Computed values

1. RbUBr5 [#15]: r2SCAN+U electron effective mass 39.00 mₑ
2. ordered Hf0.5Ti0.5B2 [#191]: r²SCAN real part of the relative permittivity at 633 nm 1.3, optical dielectric constant (imaginary part, 633 nm) 23
3. Pd5HgP [#123]: r²SCAN R(450 nm) 56 %, R(550 nm) 59 %, R(633 nm) 59 %, R(650 nm) 59 %
4. Y2Sc4Ge3O2 [I4/mmm]: r²SCAN Y 4d PDOS at E_F (states/eV/Y atom) 0.70, Sc 3d PDOS at E_F (states/eV/Sc atom) 0.74, Ge 4s PDOS at E_F (states/eV/Ge atom) 0.004, Ge 4p PDOS at E_F (states/eV/Ge atom) 0.16, O 2p PDOS at E_F (states/eV/O atom) 0.034